Within r²SCAN with HSE06 band edges, an interstitial hydrogen atom (H_i) in CuZnGaSe3 (space group Cm, no. 8) is found to have a transition level above valence band (+1/-1) of 0.84 eV and a transition level below conduction band (+1/-1) of 0.35 eV. Within HSE, Ni on Zn's site in ZnAlAsSe (space group R3m) is found to have a transition level above valence band (0/-1) of 1.36 eV and a transition level below conduction band (0/-1) of 1.06 eV. Phosphorus incorporated on the silicon sublattice (P_Si) in orthorhombic MgSiN2 was studied in DD-RSH-CAM, where its transition level above valence band (+1/-1) equals 5.71 eV and its transition level below conduction band (+1/-1) equals 0.74 eV. A missing oxygen atom (V_O) in NaErO2 (space group C2/c, no. 15) (crystallographic site 8f, atomic coordinates (0.21, 0.44, 0.21)) was studied in DD-RSH-CAM (remark: 4f levels left out), where its transition level above valence band (+2/+1) equals 3.87 eV, its transition level below conduction band (+2/+1) equals 3.68 eV, its transition level above valence band (+1/0) equals 5.30 eV, its transition level below conduction band (+1/0) equals 2.25 eV, its transition level above valence band (0/-1) equals 7.28 eV and its transition level below conduction band (0/-1) equals 0.27 eV. A missing arsenic atom (V_As) in K3BAs2 (space group C2/c, no. 15) was studied in DD-RSH-CAM (remark: further charges may be stable), where its transition level above valence band (+1/0) equals 2.17 eV and its transition level below conduction band (+1/0) equals 0.63 eV. Silicon incorporated on the aluminum sublattice (Si_Al) in K3AlAs2 (space group P-1, no. 2) (on the 2i (0.17, 0.11, 0.51) site) was studied in DD-RSH-CAM (remark: further charges may be stable), where its transition level above valence band (+1/-1) equals 1.52 eV and its transition level below conduction band (+1/-1) equals 0.09 eV. Within r²SCAN with HSE06 band edges, iron incorporated on the zinc sublattice (Fe_Zn) in Bi6ZnO7(PO4)2 (space group C2, no. 5) is found to have a transition level above valence band (-1/-2) of 3.71 eV and a transition level below conduction band (-1/-2) of 0.35 eV. Within DD-RSH-CAM, aluminum incorporated on the beryllium sublattice (Al_Be) in CdBeS2 (space group I-42d, no. 122) (remark: further charges may be stable) is found to have a transition level above valence band (+1/-1) of 3.94 eV and a transition level below conduction band (+1/-1) of 0.13 eV. O on N's site next to a vacancy of N in Si2N2O (space group Cmc21) was studied in PBE0 (remark: O_N–v_N(-4) may not be converged; at or just beyond a band edge in HSE06), where its transition level above valence band (-2/-4) equals 7.17 eV and its transition level below conduction band (-2/-4) equals 0.19 eV. A missing scandium atom (V_Sc) in CuScSb2S5 (space group Cmc2_1, no. 36) was studied in HSE, where its transition level above valence band (+1/-1) equals 0.23 eV, its transition level below conduction band (+1/-1) equals 1.35 eV, its transition level above valence band (-1/-3) equals 0.62 eV and its transition level below conduction band (-1/-3) equals 0.96 eV. Zn vacancy in Zn7P10 (space group Fdd2) (site 16b at 0.11 0.29 0.67) was studied in HSE (remark: further charges may be stable), where its transition level above valence band (-1/-2) equals 0.82 eV and its transition level below conduction band (-1/-2) equals 1.29 eV. Silicon incorporated on the gallium sublattice (Si_Ga) in Ga2AlN3 (space group Imm2, no. 44) was studied in DD-RSH-CAM, where its transition level above valence band (+1/0) equals 4.29 eV and its transition level below conduction band (+1/0) equals 0.04 eV.